HgCd3Te2Se2 (Pmn21), (210) surface
functional: r2SCAN+rVV10
surface formation energy: 0.3 J m⁻²

rock-salt MgSe
functional: LDA
atomic volume: 20 Å3/atom